Simulation summary

Sc2CrNpO8 in Cmmm by r²SCAN => ΔHf -3.10 eV per atom